DFT results

Calculations on glassy Ge₀.₂Te₀.₃Se₀.₅ with r²SCAN+rVV10 (remark: a learned potential made the glass) yield a density of 4.650 g/cm³, a Young's modulus of 15.6 GPa, a mean coordination of 2.45, a mean bond length of 2.489 Å and a formation energy of -0.0820 eV/atom. With r²SCAN+rVV10, we obtain for glassy Bi₂O₃-Nb₂O₅ (50 mol% Nb₂O₅, balance Bi₂O₃) (remark: a learned potential made the glass) a density of 6.528 g/cm³, a Young's modulus of 55.9 GPa, a mean coordination of the cations of 5.71, a mean bond length of 2.152 Å and a formation energy of -2.25 eV/atom. With r²SCAN+rVV10, we obtain for glassy Sn₀.₆₄In₀.₃₆O₁.₈₂ (remark: a learned potential made the glass) a density of 6.604 g/cm³, a Young's modulus of 113 GPa, a mean coordination of the cations of 5.83, a mean bond length of 2.100 Å and a formation energy of -1.75 eV/atom. Calculations on melt-quenched amorphous Co₀.₆Fe₀.₃B₀.₁ with r2SCAN meta-GGA (remark: a learned potential made the glass) yield a density of 8.230 g/cm³, a mean coordination of 12.5, a mean bond length of 2.488 Å and a formation energy of 0.0419 eV/atom. Calculations on glassy Nb₂O₅-doped TiO₂ (11.1 mol% Nb₂O₅) with r²SCAN+rVV10 (remark: a learned potential made the glass) yield a density of 4.109 g/cm³, a Young's modulus of 111 GPa, a mean coordination of the cations of 5.65, a mean bond length of 1.951 Å and a formation energy of -3.19 eV/atom. With r²SCAN+rVV10, we obtain for amorphous In31Zn26Sn23W20 oxide (remark: a learned potential made the glass) a density of 6.600 g/cm³, a Young's modulus of 94.6 GPa, a mean coordination of the cations of 5.30, a mean bond length of 2.035 Å and a formation energy of -1.87 eV/atom. Calculations on glassy La₂O₃-doped Ta₂O₅ (24 mol% La₂O₃) with r²SCAN+rVV10 (remark: a learned potential made the glass) yield a density of 7.449 g/cm³, a Young's modulus of 87.1 GPa, a mean coordination of the cations of 6.27, a mean bond length of 2.135 Å and a formation energy of -3.23 eV/atom. Calculations on glassy Te₅₅Se₂₈Ge₁₁Si₆ with r²SCAN+rVV10 (remark: a learned potential made the glass) yield a density of 4.979 g/cm³, a Young's modulus of 16.8 GPa, a mean coordination of 2.42, a mean bond length of 2.582 Å and a formation energy of -0.0452 eV/atom. Calculations on amorphous La30B27Si23Al20 oxynitride with 50% N with r²SCAN+rVV10 (remark: a learned potential made the glass) yield a density of 4.182 g/cm³, a Young's modulus of 96.3 GPa, a mean coordination of the cations of 4.62, a mean bond length of 2.077 Å and a formation energy of -2.24 eV/atom. Calculations on glassy Si₀.₆₉La₀.₂₁Al₀.₁O₀.₇₄N₀.₇₄ with r²SCAN+rVV10 (remark: a learned potential made the glass) yield a density of 3.826 g/cm³, a Young's modulus of 135 GPa, a mean coordination of the cations of 4.69, a mean bond length of 1.998 Å and a formation energy of -2.20 eV/atom. With r²SCAN+rVV10, we obtain for amorphous Si54La40Ti6 oxide (remark: a learned potential made the glass) a density of 4.356 g/cm³, a Young's modulus of 79.6 GPa, a mean coordination of the cations of 5.46, a mean bond length of 2.140 Å and a formation energy of -3.35 eV/atom. Calculations on amorphous Ge40Te55Se5 with r²SCAN+rVV10 (remark: a learned potential made the glass) yield a density of 5.405 g/cm³, a Young's modulus of 25.7 GPa, a mean coordination of 2.83, a mean bond length of 2.672 Å and a formation energy of 0.0381 eV/atom. Calculations on glassy Te₄₂Se₃₅P₁₅Ge₈ with r²SCAN+rVV10 (remark: a learned potential made the glass) yield a density of 4.791 g/cm³, a Young's modulus of 18.5 GPa, a mean coordination of 2.39, a mean bond length of 2.519 Å and a formation energy of 0.0325 eV/atom. Calculations on glassy MgO-SiO₂-TiO₂ (43 mol% SiO₂ and 7 mol% TiO₂, balance MgO) with a learned potential yield a density of 2.732 g/cm³, a number density of 79.74 atoms/nm³ and a mean coordination of the cations of 4.504. With r2SCAN meta-GGA, we obtain for melt-quenched amorphous Ni₃₈W₃₈Ir₁₂P₁₂ (remark: a learned potential made the glass) a density of 14.83 g/cm³, a mean coordination of 12.0, a mean bond length of 2.642 Å and a formation energy of -0.0234 eV/atom. Calculations on glassy Sb₅₀Te₃₂Si₁₈ with r²SCAN+rVV10 (remark: a learned potential made the glass) yield a density of 5.461 g/cm³, a Young's modulus of 27.5 GPa, a mean coordination of 2.92, a mean bond length of 2.755 Å and a formation energy of 0.0907 eV/atom. With r²SCAN+rVV10, we obtain for glassy Se₆₀Ga₂₅In₁₅ (remark: a learned potential made the glass) a density of 5.097 g/cm³, a Young's modulus of 38.5 GPa, a mean coordination of 3.37, a mean bond length of 2.539 Å and a formation energy of -0.600 eV/atom. Calculations on amorphous Ag5Se70Te25 with r²SCAN+rVV10 (remark: a learned potential made the glass) yield a density of 5.041 g/cm³, a Young's modulus of 17.2 GPa, a mean coordination of 2.36, a mean bond length of 2.559 Å and a formation energy of 0.0912 eV/atom. With r²SCAN+rVV10, we obtain for glassy Ta₂O₅-Bi₂O₃-TiO₂ (42.9 mol% Bi₂O₃ and 9.5 mol% TiO₂, balance Ta₂O₅) (remark: a learned potential made the glass) a density of 8.072 g/cm³, a Young's modulus of 69.3 GPa, a mean coordination of the cations of 5.72, a mean bond length of 2.125 Å and a formation energy of -2.44 eV/atom. With r2SCAN meta-GGA, we obtain for melt-quenched amorphous Fe₈₀B₁₂Nb₈ (remark: a learned potential made the glass) a density of 7.598 g/cm³, a mean coordination of 12.4, a mean bond length of 2.560 Å and a formation energy of 0.0792 eV/atom. With r²SCAN+rVV10, we obtain for glassy SnO₂-Ga₂O₃-In₂O₃-GeO₂ (27 mol% GeO₂, 17.6 mol% Ga₂O₃ and 17.6 mol% In₂O₃, balance SnO₂) (remark: a learned potential made the glass) a density of 5.960 g/cm³, a Young's modulus of 108 GPa, a mean coordination of the cations of 5.24, a mean bond length of 2.008 Å and a formation energy of -1.82 eV/atom. With r²SCAN+rVV10, we obtain for glassy TiO₂-La₂O₃-HfO₂ (24.6 mol% HfO₂ and 17 mol% La₂O₃, balance TiO₂) (remark: a learned potential made the glass) a density of 5.963 g/cm³, a Young's modulus of 111 GPa, a mean coordination of the cations of 6.39, a mean bond length of 2.179 Å and a formation energy of -3.58 eV/atom. With r2SCAN meta-GGA, we obtain for amorphous Zr56N28Ta8W8 (remark: a learned potential made the glass) a density of 8.208 g/cm³, a mean coordination of 10.7, a mean bond length of 2.889 Å and a formation energy of -0.784 eV/atom. Calculations on amorphous Zn51Si30W19 oxide with r²SCAN+rVV10 (remark: a learned potential made the glass) yield a density of 4.772 g/cm³, a Young's modulus of 57.2 GPa, a mean coordination of the cations of 4.31, a mean bond length of 1.846 Å and a formation energy of -2.23 eV/atom. With r²SCAN+rVV10, we obtain for amorphous Si37As6Te57 (remark: a learned potential made the glass) a density of 4.255 g/cm³, a Young's modulus of 19.6 GPa, a mean coordination of 2.81, a mean bond length of 2.514 Å and a formation energy of 0.0342 eV/atom. With r2SCAN meta-GGA, we obtain for melt-quenched amorphous Fe₆₀Ti₁₉B₁₄Si₇ (remark: a learned potential made the glass) a density of 6.506 g/cm³ and a formation energy of -0.118 eV/atom. Calculations on glassy Se₅₀Te₂₅Ge₂₀Sb₅ with r²SCAN+rVV10 (remark: a learned potential made the glass) yield a density of 4.712 g/cm³, a Young's modulus of 16.3 GPa, a mean coordination of 2.50, a mean bond length of 2.501 Å and a formation energy of -0.104 eV/atom. Calculations on amorphous Ni66W19B15 with r2SCAN meta-GGA (remark: a learned potential made the glass) yield a density of 11.53 g/cm³, a mean coordination of 12.1, a mean bond length of 2.474 Å and a formation energy of 0.0150 eV/atom. Calculations on glassy Ta₂O₅-doped HfO₂ (14.3 mol% Ta₂O₅) with r²SCAN+rVV10 (remark: a learned potential made the glass) yield a density of 9.245 g/cm³, a Young's modulus of 137 GPa, a mean coordination of the cations of 6.38, a mean bond length of 2.081 Å and a formation energy of -3.54 eV/atom.